Simulation summary

Formula, Case, Method, Se-H distance (center to ligand) [Å], Se-C distance (center to ligand) [Å], C-Se-H angle [degrees]
gaseous SeH(iPr), name: hydrido(isopropyl)selenium, ωB97X-D3(BJ), 1.464, 1.961, 96